1. Sb4Te3 [R-3m]: HSE06 calculated energy gap between occupied and unoccupied states 0.000 eV
2. Al4Ag5 [I4/mmm], (100)-oriented surface, film 8.7 angstroms in thickness: r2SCAN (remark: doubtful) work function φ 4.27 eV
3. ZnSr [Pnma], (001)-oriented surface, film 15.5 angstroms in thickness: r2SCAN+D3(BJ)-ATM work function φ 2.72 eV
4. Y3Sc3In2N8 [P2/m]: r2SCAN G_VRH 117.0 GPa, Hill Young's modulus EH 290.0 GPa, Hill-averaged Poisson ratio 0.240, longitudinal wave velocity of the polycrystalline aggregate 7.582 km/s, transverse acoustic velocity vT in polycrystalline form 4.436 km/s, Debye temperature from elastic wave velocities 623.2 K
5. B5P2AsSb2 [C2]: HSE06 calculated lowest direct bandgap 2.444 eV, hole effective mass (harmonic mean over directions) 0.268 m0
6. Cs2CaCdI6 [P-3m1], (10-10) surface, 7.1 Å film: HSE06 electron affinity 2.42 eV
7. Cu2Sb2SeSTe2 [P2/m]: rev-vdW-DF2 E_f -0.11 eV/atom
8. AlInSrS4 [P4/nbm]: HSE06 G_VRH 19.51 GPa, Hill Young's modulus EH 49.29 GPa, single-crystal elastic constant C11 55.53 GPa, single-crystal elastic constant C12 18.75 GPa, single-crystal elastic constant C13 16.15 GPa, single-crystal elastic constant C33 111.3 GPa
9. CuBaSi [P4/nmm], H_i^{0} defect, 24 atoms per supercell, pure elements as reference: WC (remark: doubtful: it includes the strain energy of another functional's geometry) E_form -0.22 eV
10. Al2MgSe4 [I-4], Al_Mg^{0} defect, 56 atoms per supercell, pure elements as reference: LDA (remark: doubtful: it includes the strain energy of another functional's geometry) E_form 2.30 eV
11. Ni4PtIr3Si8 [Pm], Vac_Ni^{0} defect (site 4 of 4), 32-atom simulation cell: r2SCAN density of states within about 0.4 eV of the Fermi energy 0.231 states/eV per atom
12. PdPt5Se12 [C2/m], Pt_i^{0} defect, 36 atoms per supercell, pure elements as reference: r2SCAN+D3(BJ) E_form 1.61 eV
13. Al4Cu2NiIr [Cmm2], Cu_Al^{0} defect (site 2 of 3), 32-atom simulation cell: r2SCAN density of states within about 0.4 eV of the Fermi energy 0.224 states/eV per atom
14. Pt11In5 [P2/m], neutral Pt vacancy (site 1 of 7), 32-atom cell: r2SCAN+SOC density of states within about 0.4 eV of the Fermi energy 0.397 states/eV per atom
15. SnPb2S2Se [P-3m1], (11-20)-oriented surface, film 8.4 angstroms in thickness: r2SCAN ionization potential (IP) 4.57 eV
16. Ca3Mg2Al7, (100) film, about 14 Å thick (on the ordered crystal's own axes), with Sn for the outermost Al: SCAN+rVV10 (remark: doubtful: a label or description may not fit the structure that was computed) work function φ 3.49 eV